Calculated properties

When Sc2Ir5Sn (Pbam) is calculated with r2SCAN, the average net Bader charge per Sc atom is 1.63 e, the average net Bader charge per Ir atom is -0.77 e and the average net Bader charge per Sn atom is 0.61 e.

We ran r2SCAN on La6Sn2Ge (Amm2) and found that its average net Bader charge per La atom is 0.95 e, its average net Bader charge per Sn atom is -1.87 e and its average net Bader charge per Ge atom is -1.94 e.

When Sc6PtAg5 (Immm) is calculated with r2SCAN, the average net Bader charge per Sc atom is 1.57 e, the average net Bader charge per Pt atom is -2.35 e and the average net Bader charge per Ag atom is -1.41 e.

When PbMnCl6 (C2/c) is calculated with r2SCAN+U+rVV10, the average net Bader charge per Pb atom is 1.39 e, the average net Bader charge per Mn atom is 1.65 e and the average net Bader charge per Cl atom is -0.51 e.

When Ni5Zn (Pmmn) is calculated with r2SCAN, the average net Bader charge per Ni atom is -0.06 e and the average net Bader charge per Zn atom is 0.31 e.

When layered Li2MnO3 (C2/m) is calculated with r2SCAN+U, the average net Bader charge per Li atom is 0.90 e, the average net Bader charge per Mn atom is 1.98 e and the average net Bader charge per O atom is -1.26 e.

When Dy5Mo2O12 (C2) is calculated with r2SCAN+U, the average net Bader charge per Dy atom is 2.21 e, the average net Bader charge per Mo atom is 2.40 e and the average net Bader charge per O atom is -1.32 e.

We ran r2SCAN on Ag3CrS4 (Pmn21) and found that its average net Bader charge per Ag atom is 0.50 e, its average net Bader charge per Cr atom is 1.37 e and its average net Bader charge per S atom is -0.71 e.